Computed values

formula; space group; system; method; result
Bi3AsSeSTe4; -; two-dimensional structure; PBE0@PBE; calculated energy band gap 1.8 eV
Sc3MoN; Pm-3m, cubic; -; PET-OMat-S (machine-learned potential); formation energy from the elements -0.5 eV/atom